DFT results

We ran r2SCAN meta-GGA on Ti2NbAl9 (C2/m) (+1% biaxial strain in the (001) plane) and found that its density of states within about 0.4 eV of the Fermi level is 0.330 states/eV per atom, its energy relative to the unstrained cell is 2.398 meV/atom and its mean in-plane stress, positive in tension is 2.549 GPa. When hexagonal Mn4ZnGaC2 (P-6m2) is calculated with DFT-LDA, the magnetic moment is 0.92 μB/atom. When orthorhombic CrMnO2F2 (Cmmm) is calculated with optB88-vdW+U, the largest spin moment on one atom is 3.863 μB. We ran DFT (PBEsol) on UFe5Si3 (P4/mmm) (remark: doubtful) and found that its bulk modulus is 206 GPa. We ran DFT (PBEsol) on trigonal Ni3Ir2Co5 (P3m1) (keeping the Ru3Ir2Co5 lattice) and found that its magnetic moment is 1.13 μB/atom. We ran vdW-DF-cx on rhombohedral Nb3WSeTe7 (R3m) and found that its density of states within about 0.4 eV of the Fermi level is 0.636 states/eV per atom. When Zr2PtS6 (P-3m1) is calculated with HSE06+D3(BJ), the calculated band gap is 0.90 eV. When rhombohedral LiBaPb3B3N6 (R-3m) is calculated with HSE06 hybrid DFT, the calculated band gap is 1.06 eV. When monoclinic SrCa5Pt3Li3 (Cm) (under an applied pressure of 0.5 GPa) is calculated with CHGNet 0.3.0 (machine-learned potential), the volume is 27.7 Å³/atom. When monoclinic Ga6S2Se2Te5 (C2/m) is calculated with r2SCAN+D3(BJ), the density is 5.447 g/cm³, the mean distance to the nearest neighbour is 2.508 Å, the lattice constant a is 20.18 Å, the lattice constant b is 3.766 Å, the lattice constant c is 10.55 Å and the β of the conventional cell is 103.5 °. When Cs2ZnGeSe4 (P4/nbm) is calculated with DFT (PBEsol), the hole mass (harmonic mean over directions) is 0.615 m_e. When orthorhombic AuC6F5 (Cmcm) is calculated with vdW-DF2 (remark: doubtful: it includes the strain energy of another functional's geometry), the formation energy is -0.61 eV/atom. We ran r2SCAN meta-GGA on trigonal Nb2Co4Pt3 (P-3m1) and found that its calculated band gap is 0.00 eV. When Ni6CuAgAl4 (I4/mmm) is calculated with vdW-DF2, the formation energy is -0.40 eV/atom. When C15 NbCr2 (uniaxial [110] strain of +2%) is calculated with r2SCAN meta-GGA, the density is 7.936 g/cm³, the mean distance to the nearest neighbour is 2.565 Å, the shortest distance from Cr to its first shell of neighbours is 2.432 Å, the longest distance from Cr to its first shell of neighbours is 2.487 Å and the mean transverse strain is -0.758 %. In the lab, unstrained NbCr2 (C15, Fd-3m) shows a density of 7.7 g/cm³ (298 K). When cubic Y3SiN (Pm-3m) is calculated with HSE06 hybrid DFT (remark: doubtful: it includes the strain energy of another functional's geometry), the formation energy is -1.02 eV/atom. We ran rev-vdW-DF2 on triclinic Sb2S7 (P-1) (-3% biaxial strain in (001), no Poisson relaxation) and found that its energy relative to the unstrained cell is 7.839 meV/atom and its mean in-plane stress, positive in tension is -1.639 GPa. When monoclinic InNbS3 (P21/m) (keeping the AuNbS3 lattice) is calculated with r2SCAN+D3(BJ), the density of states within about 0.2 eV of the Fermi level is 0.305 states/eV per atom. When MnAgTl2Te4 (I-42m) is calculated with PET-OMat-S (machine-learned potential), the formation energy is -0.15 eV/atom. We ran HSE06 hybrid DFT on tetragonal Sc2VAsO8 (I-4) (uniaxial [001] strain of +2%) (remark: doubtful) and found that its hole mass (harmonic mean over directions) is 2.527 m_e. When monoclinic Pd2PtC2 (C2) (biaxially strained by -3% in the (010) plane) is calculated with MS-B86bl, the density of states within about 0.2 eV of the Fermi level is 0.405 states/eV per atom. We ran r2SCAN meta-GGA on orthorhombic Au6Sn2Bi3Sb (Amm2) (uniaxial [001] strain of +0.8%) and found that its density of states within about 0.4 eV of the Fermi level is 0.408 states/eV per atom, its energy relative to the unstrained cell is 0.449 meV/atom and its uniaxial stress, positive in tension is 0.845 GPa. We ran r2SCAN meta-GGA on tetragonal Fe4Pt5Ni (P4/mmm) (under an applied pressure of 1.5 GPa) and found that its density of states within about 0.2 eV of the Fermi level is 0.768 states/eV per atom, its spin polarisation near the Fermi level is -62.06 % and its largest spin moment on one atom is 3.248 μB. When orthorhombic LaCdAg3Si2 (Amm2) (keeping the LaCuAg3Si2 lattice) is calculated with vdW-DF-C09, the calculated band gap is 0.00 eV. We ran HSE06+D3(BJ) on C8H6N2O2Te4 (P-1) (+3% biaxial strain in the (010) plane, other dimensions held) and found that its calculated band gap is 0.30 eV. We ran r2SCAN meta-GGA on orthorhombic Cs2Au2HfSe4 (C222) and found that its formation energy is -1.09 eV/atom. We ran DFT-LDA on hexagonal CdSe (P63/mmc) (starting model isostructural with NiAs) and found that its elastic constant C33 is 130.5 GPa, its elastic constant C44 is 13.96 GPa, its Poisson's ratio (Hill average) is 0.394, its longitudinal speed of sound in a polycrystal is 3.802 km/s, its transverse speed of sound in a polycrystal is 1.591 km/s and its elastic Debye temperature is 190.3 K. In the lab, CdSe (P63mc) shows a Poisson's ratio of 0.37, a longitudinal speed of sound of 3.86 km/s (single crystal, 300 K, piezoelectrically active mode) and a Debye temperature of 180 K. In the lab, CdSe (hexagonal, class 6mm, P63mc) shows a transverse speed of sound of 1540 m/s (piezoelectrically stiffened shear mode v4D). We ran HSE06 hybrid DFT on tetragonal HfCuIr2Co2Al2 (P-4m2) (biaxially strained by +3% in the (001) plane) and found that its density of states within about 0.2 eV of the Fermi level is 0.157 states/eV per atom. When trigonal BaRh2O6 (P-31m) is calculated with r2SCAN meta-GGA (remark: doubtful: the average over energy may be far from the value at the Fermi level itself, and can even change the other way), the density of states within about 0.2 eV of the Fermi level is 0.526 states/eV per atom. We ran HSE06+D3(BJ) on tetragonal CuSnSb (I4mm) (remark: doubtful: it includes the strain energy of another functional's geometry) and found that its formation energy is 0.13 eV/atom. We ran HSE06 hybrid DFT on tetragonal PdInSb4 (P4/mmm) (remark: doubtful: it includes the strain energy of another functional's geometry) and found that its formation energy is -0.06 eV/atom. We ran WC on tetragonal SrPd2SnP (I4mm) and found that its density of states within about 0.2 eV of the Fermi level is 0.461 states/eV per atom.